DFT results

Formula	Space group	System	experiment	Method	Remark	Result
W₅Ta₃C₃N₅	No. 6	-	-	r2SCAN+SOC	-	density of electronic states g(E) within roughly 0.4 eV on either side of the Fermi level 0.400 states/eV per atom
ZnPt₃Ca₂Si₄	No. 115	-	-	HSEsol	-	density of electronic states g(E) within roughly 0.4 eV on either side of the Fermi level 0.311 states/eV per atom
SnTi₄N₂O	No. 38	-	-	OFR2	-	density of electronic states g(E) within roughly 0.4 eV on either side of the Fermi level 0.529 states/eV per atom
SnTi₄C₂P	No. 187	Sc replacing Ti (site 2 of 2), 1 in 16	-	r2SCAN+SOC	-	density of electronic states g(E) within roughly 0.4 eV on either side of the Fermi level 0.380 states/eV per atom
LaZrGe	P4/nmm	neutral Zr-on-La antisite, 24-atom cell	-	HSE06 hybrid DFT	-	density of electronic states g(E) within roughly 0.4 eV on either side of the Fermi level 0.833 states/eV per atom
Ni₄La₂MgSb₃	No. 115	neutral vacant La site, 30-atom cell	-	r2SCAN meta-GGA	-	density of electronic states g(E) within roughly 0.4 eV on either side of the Fermi level 0.586 states/eV per atom
InScY₂O	No. 123	-	-	vdW-DF-cx	-	density of electronic states g(E) within roughly 0.4 eV on either side of the Fermi level 0.680 states/eV per atom
Y3In4	R-3	neutral B interstitial, 28-atom cell	-	DFT-LDA	-	density of electronic states g(E) within roughly 0.4 eV on either side of the Fermi level 0.640 states/eV per atom
Ag12Zn3Ga	P4/mmm	neutral Ag-on-Zn antisite (site 1 of 2), 32-atom cell	-	r2SCAN meta-GGA	-	density of electronic states g(E) within roughly 0.4 eV on either side of the Fermi level 0.260 states/eV per atom
ZnPd₈Mg₂	No. 65	In replacing Mg, 1 in 6	-	AM05	-	density of electronic states g(E) within roughly 0.4 eV on either side of the Fermi level 0.751 states/eV per atom
GaFe₃Ge₂	No. 191	neutral vacant Fe site, 36-atom cell	-	DFT (PBEsol)	-	density of electronic states g(E) within roughly 0.4 eV on either side of the Fermi level 0.645 states/eV per atom; near-EF spin polarization -46.33 %; total magnetic moment per cell 24.04 μB; maximum site-projected spin moment 1.620 μB
Nb₅S₄	No. 87	P replacing S, 1 in 12	-	rMS-RPBEl	-	density of electronic states g(E) within roughly 0.4 eV on either side of the Fermi level 0.477 states/eV per atom
BaPt4In6	P-6m2	Ga substituting for In (12-fold site), 1 in 18	-	HSE06 hybrid DFT	-	density of electronic states g(E) within roughly 0.4 eV on either side of the Fermi level 0.285 states/eV per atom
Al₂Ag₂La	No. 139	In replacing Ag, 25% In	-	r2SCAN meta-GGA	-	density of electronic states g(E) within roughly 0.4 eV on either side of the Fermi level 0.423 states/eV per atom
Ga₃Au₄La₂Sb	No. 115	-	-	HISS	-	density of electronic states g(E) within roughly 0.4 eV on either side of the Fermi level 0.378 states/eV per atom
Ni₁₄MnMo	No. 123	Co replacing Ni (site 1 of 5), 1 in 28	-	r2SCAN meta-GGA	-	density of electronic states g(E) within roughly 0.4 eV on either side of the Fermi level 0.973 states/eV per atom; near-EF spin polarization -50.11 %; total magnetic moment per cell 24.18 μB; maximum site-projected spin moment 3.782 μB
W3SnS7Se	P3m1	As substituting for S (site 7 of 7), 1 in 21	-	r2SCAN meta-GGA	-	density of electronic states g(E) within roughly 0.4 eV on either side of the Fermi level 0.151 states/eV per atom
Ta2PdSe6	C2/m	Nb substituting for Ta, 1 in 6	-	revTPSS	-	density of electronic states g(E) within roughly 0.4 eV on either side of the Fermi level 0.198 states/eV per atom
Bi₂AuAs	No. 160	Pb replacing As, 1 in 7	-	DFT (PBEsol)	-	density of electronic states g(E) within roughly 0.4 eV on either side of the Fermi level 0.445 states/eV per atom
Ta₃CN₂	No. 187	Si replacing C, 1 in 8	-	OFR2	-	density of electronic states g(E) within roughly 0.4 eV on either side of the Fermi level 0.429 states/eV per atom
Ir₂YLaP₂O₂	No. 99	S replacing P (site 1 of 2), 1 in 8	-	r2SCAN+SOC	-	density of electronic states g(E) within roughly 0.4 eV on either side of the Fermi level 0.214 states/eV per atom
cobalt metal (Co)	No. 166	-	Co (P63/mmc): ordered moment 1.72 μB (for Co, 0 K, neutron diffraction)	r2SCAN meta-GGA	-	density of electronic states g(E) within roughly 0.4 eV on either side of the Fermi level 0.920 states/eV per atom; near-EF spin polarization -72.86 %; maximum site-projected spin moment 2.007 μB
MnNiS4	-	As substituting for S (next to 1 Mn and 2 Ni) in a sheet, 1 in 24	-	DFT (PBEsol)	doubtful: the moment doesn't fit the electron count, so bands are partly filled on this k-mesh	density of electronic states g(E) within roughly 0.4 eV on either side of the Fermi level 0.382 states/eV per atom; near-EF spin polarization -15.39 %; total magnetic moment per cell 15.83 μB; maximum site-projected spin moment 2.581 μB
AlGaFe₂	No. 123	neutral vacant Al site, 32-atom cell	-	HSE06 hybrid DFT	-	density of electronic states g(E) within roughly 0.4 eV on either side of the Fermi level 0.285 states/eV per atom; near-EF spin polarization -13.08 %; maximum site-projected spin moment 2.872 μB